First-principles data

Within r2SCAN+rVV10, the etch reaction CdF2(s) + 2 Hhfac(g) → Cd(hfac)2(g) + 2 HF(g) of bulk solid CdF2 in Fm-3m is found to have an overall energy of reaction per atom etched of 2.14 eV.
Within HSE06 on r2SCAN geometries, an O atom (bonded to 2 In and 1 Ga; to 2 In, 1 Ga and 1 Zn without the defect; 3.11 Å from the defect) at an O vacancy holding one H (charge -1; as H on metal; the missing O was bonded to 2 Ga and 1 Zn; nearest metals Ga at 1.7 Å, Ga at 1.9 Å, Zn at 2.4 Å, Ga at 2.6 Å and Ga at 3.7 Å) in amorphous In-Ga-Zn-O (In:Ga:Zn = 2:1:1) (remark: such values missed their lab check; a learned potential made the glass; the structure isn't a minimum in HSE06; metals trap two of the electrons, and in HSE06 such forms are almost never as stable as charge +1) is found to have an electric quadrupole coupling constant C_Q of the O-17 nucleus of 5.61 MHz.